R-3c AlF3(01-12) on Fm-3m KCl(100) by r2SCAN+rVV10 with HSE06 band edges → band offset VBM(AlF$_3$) − VBM(KCl) -4.80 eV, band offset CBM(AlF$_3$) − CBM(KCl) -0.651 eV
cubic SrF$_2$(110) deposited on orthorhombic perovskite BaTiO$_3$(100), coincidence cell 2 by r2SCAN+rVV10 → interfacial work of separation 1.40 J m⁻², closest atomic contact across the interface 1.99 Å, interfacial dipole energy -1.16 eV
GaAs0.4375Sb0.5625/In0.0625Al0.9375As on In0.125Al0.875As(001) by HSE06 + SOC → band offset CBM(In$_{0.0625}$Al$_{0.9375}$As) − CBM(GaAs$_{0.4375}$Sb$_{0.5625}$) -0.0393 eV, band offset VBM(GaAs$_{0.4375}$Sb$_{0.5625}$) − VBM(In$_{0.0625}$Al$_{0.9375}$As) 1.19 eV, computed bandgap of GaAs$_{0.4375}$Sb$_{0.5625}$ 0.786 eV, computed bandgap of In$_{0.0625}$Al$_{0.9375}$As 1.93 eV
interface of InGaAs (81.25% In) with In$_{0.25}$Al$_{0.75}$As$_{0.5}$Sb$_{0.5}$ grown on In$_{0.75}$Al$_{0.25}$As(001) by HSE06 + SOC → band offset CBM(In$_{0.25}$Al$_{0.75}$As$_{0.5}$Sb$_{0.5}$) − CBM(In$_{0.8125}$Ga$_{0.1875}$As) 1.17 eV, band offset VBM(In$_{0.8125}$Ga$_{0.1875}$As) − VBM(In$_{0.25}$Al$_{0.75}$As$_{0.5}$Sb$_{0.5}$) -0.0365 eV, computed bandgap of In$_{0.8125}$Ga$_{0.1875}$As 0.406 eV, computed bandgap of In$_{0.25}$Al$_{0.75}$As$_{0.5}$Sb$_{0.5}$ 1.54 eV
monoclinic Al$_2$O$_3$(100) deposited on B1 LiF(100) by r2SCAN+rVV10 → interfacial work of separation 1.31 J m⁻², closest atomic contact across the interface 1.98 Å, interfacial dipole energy 1.38 eV
B6 Si1 Ta2 Zr2 (P$\bar{6}$m2, #187) by DFT-r2SCAN → mass density 8.74 g/cm³, cohesive energy (E$_{coh}$) 7.14 eV/atom, N(E$_F$) 0.197 per eV per atom
interface of InAlAs (56.25% In) with In$_{0.3125}$Al$_{0.125}$Ga$_{0.5625}$Sb grown on AlAs$_{0.25}$Sb$_{0.75}$(110) by HSE06 + SOC → band offset CBM(In$_{0.3125}$Al$_{0.125}$Ga$_{0.5625}$Sb) − CBM(In$_{0.5625}$Al$_{0.4375}$As) 0.509 eV, band offset VBM(In$_{0.5625}$Al$_{0.4375}$As) − VBM(In$_{0.3125}$Al$_{0.125}$Ga$_{0.5625}$Sb) -0.946 eV, computed bandgap of In$_{0.5625}$Al$_{0.4375}$As 0.908 eV, computed bandgap of In$_{0.3125}$Al$_{0.125}$Ga$_{0.5625}$Sb 0.471 eV
body-centered cubic W(110) deposited on t-HfO$_2$(100), coincidence cell 2 by r2SCAN+rVV10 (remark: this method failed a lab check: work of separation) → interfacial work of separation 2.00 J m⁻²
cubic KCl(100) deposited on orthorhombic Ba$_3$P$_4$(010) by r2SCAN+rVV10 → interfacial work of separation 0.352 J m⁻², closest atomic contact across the interface 3.06 Å, interfacial dipole energy -0.577 eV
intermetallic LaErIr$_2$ (211) (P4/mmm, #123) by DFT-PBEsol → surface energy 1.35 J m⁻²
Fm-3m SrCl2(111) on R-3m Sb2Te3(0001) by r2SCAN+rVV10 → interfacial work of separation 0.174 J m⁻², closest atomic contact across the interface 3.56 Å, interfacial dipole energy 0.0859 eV
Fm-3m BaF2(110) on Fd-3m ZnGa2O4(110) by r2SCAN+rVV10 with HSE06 band edges → band offset VBM(BaF$_2$) − VBM(ZnGa$_2$O$_4$) -1.68 eV, band offset CBM(BaF$_2$) − CBM(ZnGa$_2$O$_4$) 2.74 eV